Simulation summary

Q: What does PBEsol ΔSCF on r2SCAN+rVV10 geometries give for a surface Ta atom (bonded to 2 H and 10 Ta; level with the adsorbate-free surface's top heavy atom; one of 2 alike) beside reacted SiH3(NiPr2) (split into C6H14NSi (on Ta) and 3 × H (on Ta)) on adsorbate-free Ta (110) facet (θ = 0.81 nm⁻²) (remark: its lab check passed, but had no case like this; other products may be lower)?
A: The Ta 4f7/2 core-level binding energy relative to E$_{F}$ (calibrated against one experimental peak) is 22.02 eV and the Ta 4f7/2 chemical shift referenced to the substrate's own Ta 4f7/2 line is 0.45 eV.

Task: estimate the PBEsol ΔSCF on r2SCAN+rVV10 geometries result for a surface Ta atom (bonded to 5 N, and to I of the adsorbate; 0.5 Å below the adsorbate-free surface's top heavy atom; one of 4 alike) beside intact adsorbed HfI4 on clean cubic TaN(100) in a distorted geometry (θ = 0.65 nm⁻²) (remark: its lab check passed, but had no case like this; the thin slab distorts; the surface is metastable, as it has a lower form; the slab is probably too thin, so it may be 0.4 eV off; its calibration, in a metal, may not carry over).
Answer: Ta 4f7/2 core-level binding energy relative to E$_{F}$ (calibrated against one experimental peak) 23.68 eV